When the (100) surface of SrAg5In (I-4m2) (10.8 Å film) is calculated with r²SCAN+D4, the surface energy is 0.99 J/m2. When Ba2Ca2Bi2S (Fmmm) is calculated with DFT (PBEsol), the volume is 35.3 Å³/atom. We ran r2SCAN meta-GGA on the point defect Ta_Ga in 2H-gallium phosphide (1/18 substitution) and found that its substitution energy is 2.04 eV. We ran DFT (PBEsol) on a two-dimensional (2D) nanosheet of SiBiTe3 and found that its electron affinity is 3.90 eV.